r2SCAN+U+rVV10 predicts that VLiCs₂Cl₆ in No. 164 has a mean atomic volume of 26.4 Å3/atom.
r²SCAN predicts that SmLiS₂ in No. 186 has a mean atomic volume of 21.8 Å3/atom.
r²SCAN gives BiAuF6 in C2/c a mean atomic volume of 15.1 Å3/atom.
r2SCAN+rVV10 predicts that In₅Pd₆Li₅ in No. 166 has a mean atomic volume of 16.0 Å3/atom.